First-principles data

[r2SCAN with HSE06 band edges] monoclinic strontium metaniobate, F dopant on an O site, site 4e at 0.25 0.14 0.37 (remark: further charges may be stable): emission width at 300 K (hole capture at charge 0) = 0.51 eV
[r2SCAN+rVV10 with HSE06 band edges] rock-salt strontium telluride, N dopant on a Te site (remark: further charges may be stable): emission width at 300 K (electron capture at charge 0) = 0.42 eV
[r2SCAN+rVV10 with HSE06 band edges] MoTe2 (P-6m2), Re on Mo's site, site 2h at 1/3 2/3 0.32: emission width at 300 K (hole capture at charge 0) = 0.27 eV
[r2SCAN with HSE06 band edges] Tm4O4(BO3)Cl (P21/c, #14), vacant Cl site (remark: further charges may be stable): emission width at 300 K (hole capture at charge 0) = 0.61 eV
[r2SCAN with HSE06 band edges] orthorhombic bismuth vanadate, Ni dopant on a vanadium site (remark: further charges may be stable): emission width at 300 K (hole capture at charge -3) = 0.55 eV
[r2SCAN+rVV10 with HSE06 band edges] ordered Mg0.5Hg0.5Te (I-42d, #122), vacant Hg site (remark: further charges may be stable): emission width at 300 K (electron capture at charge -1) = 0.35 eV
[r2SCAN with HSE06 band edges] MgAs2 (I4122, #98), C dopant on an As site: emission width at 300 K (electron capture at charge 0) = 0.33 eV
[r2SCAN with HSE06 band edges] lithium orthothioborate (Pnma, #62), Si dopant on a B site: emission width at 300 K (electron capture at charge +1) = 0.64 eV